Task: estimate the DFT (r2SCAN) result for FrOsF6 (R-3, #148).
Answer: lattice constant a 7.964 Å, unit-cell parameter c 8.180 Å, mass density 5.846 g cm⁻³, average nearest-neighbor distance 2.052 Å and minimum interatomic distance 1.890 Å

Task: estimate the r2SCAN+D3(BJ) result for CdHg2S3 (C2, #5).
Answer: lattice constant a 6.938 Å, b-axis lattice constant 4.221 Å and unit-cell parameter c 9.632 Å

Task: estimate the rev-vdW-DF2 result for HfWS2Te2 (Cm).
Answer: lattice constant a 6.026 Å, b-axis lattice constant 3.491 Å, unit-cell parameter c 13.28 Å, mass density 8.102 g cm⁻³, average nearest-neighbor distance 2.595 Å and average distance between W and its 6 nearest neighbours 2.609 Å

When Mg2C (Fm-3m) is measured, the density is 2.503 g/cm³ (cubic).
Task: estimate the hybrid DFT (HSE06) result for antifluorite Mg2C.
Answer: lattice constant a 5.414 Å, mass density 2.537 g cm⁻³, average nearest-neighbor distance 2.344 Å and average distance between Mg and its 4 nearest neighbours 2.344 Å

Q: What does DFT (PBEsol) give for gold substituting for palladium in Cs2PdH2 (Pnnm, #58) (1/6 substitution)?
A: The lattice constant a is 6.885 Å, the b-axis lattice constant is 8.469 Å, the unit-cell parameter c is 5.404 Å, the mean dopant–neighbour distance over the 2 closest atoms is 1.644 Å and the change in cell volume per atom is 2.135 %.

Task: estimate the DFT (r2SCAN) result for Co5Pt4Ni4 (I4/m).
Answer: lattice constant a 9.274 Å, unit-cell parameter c 3.718 Å, mass density 13.60 g cm⁻³, average nearest-neighbor distance 2.485 Å and minimum interatomic distance 2.454 Å

Task: estimate the DFT (r2SCAN) result for TiVC (I-4m2, #119).
Answer: lattice constant a 4.126 Å and unit-cell parameter c 8.613 Å

Task: estimate the DFT (r2SCAN) result for SrNiCuZn (R3m, #160).
Answer: lattice constant a 4.187 Å and unit-cell parameter c 15.70 Å

Q: What does hybrid DFT (HSE06) give for MgCd2S2Se (Imm2, #44)?
A: The lattice constant a is 4.175 Å, the b-axis lattice constant is 4.186 Å, the unit-cell parameter c is 17.64 Å, the mass density is 4.226 g cm⁻³, the average nearest-neighbor distance is 2.527 Å and the minimum interatomic distance is 2.471 Å.

Q: What does DFT (r2SCAN) give for Ca substituting for Sc (site 1 of 2) in Sc2TiO5 (Cmc21) (1 in 12)?
A: The lattice constant a is 3.864 Å, the b-axis lattice constant is 10.16 Å, the unit-cell parameter c is 10.32 Å, the mean dopant–neighbour distance over the 6 closest atoms is 2.283 Å and the change in cell volume per atom is 1.485 %.

Task: estimate the r2SCAN+D3(BJ) result for bismuth substituting for tellurium in GaAlTeS (P3m1, #156) (1/9 substitution).
Answer: lattice constant a 3.816 Å, unit-cell parameter c 8.263 Å, mean dopant–neighbour distance over the 3 closest atoms 2.696 Å and change in cell volume per atom 0.072 %

Q: What does DFT (PBEsol) give for nickel substituting for zinc (site 1 of 2) in MgZnSe2 (Cm, #8) (in-plane biaxial strain of +0.8%, (10-10) orientation (pseudocubic {211}), 1-in-8 substitution)?
A: The lattice constant a is 6.979 Å, the b-axis lattice constant is 4.112 Å, the unit-cell parameter c is 13.75 Å, the mean dopant–neighbour distance over the 4 closest atoms is 2.385 Å and the change in cell volume per atom is -0.501 %.

Task: estimate the DFT (r2SCAN) result for Pb4Sn4S4TeSe3 (Cm, #8).
Answer: lattice constant a 27.85 Å, b-axis lattice constant 4.267 Å, unit-cell parameter c 7.595 Å and β (conventional cell) 94.60 degrees

Q: What does DFT (r2SCAN) give for scandium substituting for zirconium (next to 2 N and 2 Ru) in Zr4RuN2 (Cmcm, #63) (1/16 substitution)?
A: The lattice constant a is 3.294 Å, the b-axis lattice constant is 11.15 Å, the unit-cell parameter c is 11.83 Å, the mean dopant–neighbour distance over the 4 closest atoms is 2.506 Å and the change in cell volume per atom is -0.131 %.

Q: What does DFT (r2SCAN) give for chromium substituting for tin in Ag2CdSnSSe3 (Cm, #8) (1/4 substitution)?
A: The lattice constant a is 8.300 Å, the b-axis lattice constant is 8.406 Å, the unit-cell parameter c is 7.340 Å, the mean dopant–neighbour distance over the 4 closest atoms is 2.321 Å and the change in cell volume per atom is -2.176 %.

Task: estimate the DFT (r2SCAN) result for Ti4Pt3NiGe4 (R3m, #160).
Answer: lattice constant a 4.152 Å and unit-cell parameter c 40.72 Å

Task: estimate the DFT (PBEsol) result for silicon substituting for antimony (5-fold site) in USb2 (P4/nmm, #129) (1/16 substitution).
Answer: lattice constant a 4.238 Å, unit-cell parameter c 8.433 Å, mean dopant–neighbour distance over the 5 closest atoms 3.019 Å and change in cell volume per atom -1.655 %

Q: What does r2SCAN+D3(BJ) give for oxygen substituting for sulfur in Ca2SCl2 (R-3m, #166) (1/7 substitution)?
A: The lattice constant a is 3.995 Å, the unit-cell parameter c is 27.01 Å, the mean dopant–neighbour distance over the 6 closest atoms is 2.623 Å and the change in cell volume per atom is -2.646 %.

Q: What does DFT (r2SCAN) give for copper substituting for titanium in ilmenite-type MgTiO3 (with 7.14% copper)?
A: The lattice constant a is 5.049 Å, the unit-cell parameter c is 13.87 Å, the mean dopant–neighbour distance over the 6 closest atoms is 1.961 Å and the change in cell volume per atom is -0.271 %.

Task: estimate the hybrid DFT (HSE06) result for Cs2PbCl2Br2 (I4/mmm).
Answer: lattice constant a 5.680 Å, unit-cell parameter c 18.29 Å, mass density 3.961 g cm⁻³, average nearest-neighbor distance 3.108 Å and average nearest-neighbor distance for bromine atoms 3.012 Å

Task: estimate the DFT (r2SCAN) result for La3CSb (P6_3/mmc, #194).
Answer: lattice constant a 7.095 Å, unit-cell parameter c 6.254 Å, mass density 6.706 g cm⁻³, average nearest-neighbor distance 2.753 Å and minimum interatomic distance 2.554 Å

Task: estimate the DFT (r2SCAN) result for As substituting for Cu in Cu2ZnGeTe4 (I-42m) (1 in 8).
Answer: lattice constant a 6.110 Å, unit-cell parameter c 12.08 Å, mean dopant–neighbour distance over the 4 closest atoms 2.814 Å and change in cell volume per atom 3.590 %

Q: What does DFT (r2SCAN) give for TiPt7 (I4/mmm)?
A: The lattice constant a is 3.928 Å, the unit-cell parameter c is 15.74 Å, the mass density is 19.33 g cm⁻³, the average nearest-neighbor distance is 2.740 Å and the minimum interatomic distance is 2.727 Å.

Task: estimate the DFT (r2SCAN) result for AgZn2AlSe4 (I-42m, #121).
Answer: lattice constant a 5.814 Å and unit-cell parameter c 11.20 Å